formula; space group; theory; calculated band gap [eV]
USi; Pnma; r2SCAN; 0.00
Sr₂PI; R-3m; DD-RSH-CAM with spin-orbit coupling; 2.75
IrTeBr; P2₁/m; r2SCAN+D4; 0.91
Zr₆Sn₂Ge; P-62m; r2SCAN; 0.00